Calculated properties

Compound & System & Method & Remark & Half the trace of the in-plane stress tensor (tensile positive) [GPa] \\
\hline
t-ZrO2:Sr (P42/nmc) with 6.25% Sr on the cation sublattice and 3.12% charge-compensating V_O on the O sublattice & 0% biaxial strain relative to the polar phase's (001) plane, lowest-energy orientation for this phase, one Zr30Sr2O62 SQS cell & r²SCAN+rVV10 & the tetragonal cell is distorted, and is tetragonal only on average & 0.7 \\